Computed values

low quartz (silicon dioxide), (Ge_Si + Kᵢ) complex, charge 0, spin 1/2, about C1 symmetry, nucleus: K with 8 O at 2.43 to 2.88 Å, part of the defect, 3.09 Å from the atom with the most spin by PBEsol on HSE06 geometries (remark: this charge is never the stable one) => quadrupole coupling eQVzz/h of ³⁹K -4.66 MHz, net spin on the atom (in its Voronoi cell) 0.002 electrons